DFT results

Q: What does transition-state theory on RPBE with r2SCAN+rVV10's prefactor give for a single Zn atom adsorbed on Mo(211) (remark: the same calculation in r2SCAN+rVV10 missed its lab check on barriers; the prefactor is assumed, and may be tenfold off)?
A: The exchange rate per path with a surface atom at 25 °C is 1.3e-13 s⁻¹, the exchange rate per path with a surface atom at 100 °C is 1.6e-08 s⁻¹, the exchange rate per path with a surface atom at 250 °C is 0.0097 s⁻¹ and the exchange rate per path with a surface atom at 400 °C is 16 s⁻¹.

Task: estimate the transition-state theory on RPBE result for a single Pt adatom on one layer of pseudomorphic Cu on Pt(111) (remark: not checked against measurements; the added element's arrangement is assumed; the prefactor is assumed, and may be tenfold off).
Answer: exchange rate per path with a surface atom at 25 °C 10000 s⁻¹, exchange rate per path with a surface atom at 100 °C 760000 s⁻¹, exchange rate per path with a surface atom at 250 °C 1.1e+08 s⁻¹ and exchange rate per path with a surface atom at 400 °C 1.8e+09 s⁻¹

Q: What does transition-state theory on r2SCAN+rVV10 with PBEsol's prefactor give for a single Mn atom adsorbed on Pd(100) (remark: this method missed its lab check on barriers; the slab's magnetism may be an artefact; the prefactor is assumed, and may be tenfold off)?
A: The exchange rate per path with a surface atom at 25 °C is 0.0041 s⁻¹, the exchange rate per path with a surface atom at 100 °C is 4.1 s⁻¹, the exchange rate per path with a surface atom at 250 °C is 11000 s⁻¹ and the exchange rate per path with a surface atom at 400 °C is 890000 s⁻¹.

Task: estimate the transition-state theory on r2SCAN+rVV10 result for one Mo adatom on the Al(111) surface biaxially compressed by 3% (remark: not checked against measurements; the adatom is metastable, as it's lower once it enters or rearranges the surface; functionals disagree on its spin; the prefactor is assumed, and may be tenfold off).
Answer: exchange rate per path with a surface atom at 25 °C 0.24 s⁻¹, exchange rate per path with a surface atom at 100 °C 150 s⁻¹, exchange rate per path with a surface atom at 250 °C 250000 s⁻¹ and exchange rate per path with a surface atom at 400 °C 1.6e+07 s⁻¹

Task: estimate the transition-state theory on PBEsol result for an isolated Ru adatom on Cu(111) with 25% Cr in the top layer (remark: not checked against measurements; the search for paths was incomplete; a lower route may have been missed; the program warned about an electronic state; functionals disagree on its spin; the added element's arrangement is assumed; the prefactor is assumed, and may be tenfold off).
Answer: exchange rate per path with a surface atom at 25 °C 1.1e-11 s⁻¹, exchange rate per path with a surface atom at 100 °C 5e-07 s⁻¹, exchange rate per path with a surface atom at 250 °C 0.10 s⁻¹ and exchange rate per path with a surface atom at 400 °C 91 s⁻¹

Task: estimate the transition-state theory on r2SCAN+rVV10 result for a single Zr atom adsorbed on Ag(100) (remark: this method missed its lab check on barriers; the prefactor is assumed, and may be tenfold off).
Answer: exchange rate per path with a surface atom at 25 °C 130000 s⁻¹, exchange rate per path with a surface atom at 100 °C 4e+06 s⁻¹, exchange rate per path with a surface atom at 250 °C 2e+08 s⁻¹ and exchange rate per path with a surface atom at 400 °C 1.7e+09 s⁻¹

Q: What does transition-state theory on RPBE with r2SCAN+rVV10's prefactor give for a lone cobalt adatom on a pseudomorphic Au monolayer film on Ru(0001) (remark: not checked against measurements; the added element's arrangement is assumed; the prefactor is assumed, and may be tenfold off)?
A: The exchange rate per path with a surface atom at 25 °C is 42000 s⁻¹ and the exchange rate per path with a surface atom at 100 °C is 1.5e+06 s⁻¹.

Q: What does transition-state theory on r2SCAN+rVV10 give for a single Ta atom adsorbed on W(100) (remark: this method missed its lab check on barriers; the slab's magnetism may be an artefact; the prefactor is assumed, and may be tenfold off)?
A: The exchange rate per path with a surface atom at 25 °C is 1.2e-25 s⁻¹, the exchange rate per path with a surface atom at 100 °C is 4e-18 s⁻¹, the exchange rate per path with a surface atom at 250 °C is 1.4e-09 s⁻¹ and the exchange rate per path with a surface atom at 400 °C is 8e-05 s⁻¹.

Task: estimate the transition-state theory on RPBE with r2SCAN+rVV10's prefactor result for a single W adatom on Ta(110) with Zr in a quarter of its top layer (remark: not checked against measurements; the added element's arrangement is assumed; the prefactor is assumed, and may be tenfold off).
Answer: exchange rate per path with a surface atom at 25 °C 5.7e-26 s⁻¹, exchange rate per path with a surface atom at 100 °C 2.2e-18 s⁻¹, exchange rate per path with a surface atom at 250 °C 9.6e-10 s⁻¹ and exchange rate per path with a surface atom at 400 °C 6e-05 s⁻¹

Q: What does transition-state theory on r2SCAN+rVV10 give for a single Si atom adsorbed on Ir(100) (remark: this method missed its lab check on barriers; the prefactor is assumed, and may be tenfold off)?
A: The exchange rate per path with a surface atom at 25 °C is 1.1e-08 s⁻¹, the exchange rate per path with a surface atom at 100 °C is 0.00018 s⁻¹, the exchange rate per path with a surface atom at 250 °C is 11 s⁻¹ and the exchange rate per path with a surface atom at 400 °C is 4900 s⁻¹.

Q: What does transition-state theory on PBEsol give for a single Zr atom adsorbed on Rh(110) (remark: the same calculation in r2SCAN+rVV10 missed its lab check on barriers; the adatom is metastable, as it's lower once it enters or rearranges the surface; the prefactor is assumed, and may be tenfold off)?
A: The exchange rate per path with a surface atom at 25 °C is 29000 s⁻¹, the exchange rate per path with a surface atom at 100 °C is 1e+06 s⁻¹, the exchange rate per path with a surface atom at 250 °C is 5.8e+07 s⁻¹ and the exchange rate per path with a surface atom at 400 °C is 5.5e+08 s⁻¹.

Q: What does transition-state theory on r2SCAN+rVV10 give for a single Al adatom on Au(111) under 1.5% of biaxial tension (remark: not checked against measurements; the adatom is metastable, as it's lower once it enters or rearranges the surface; the prefactor is assumed, and may be tenfold off; only a scale, as the barrier is under 3 kT)?
A: The exchange rate per path with a surface atom at 400 °C is 3e+11 s⁻¹.